Compound; Space group; Case; Theory; Density of states N(E) averaged over approximately EF ± 0.4 eV [states/eV per atom]
titanium nickelide; Pmma; at 9 GPa; DFT-PBE; 1.030
NbMoS3Se; P3m1; at 1.5 GPa; DFT-r2SCAN; 0.347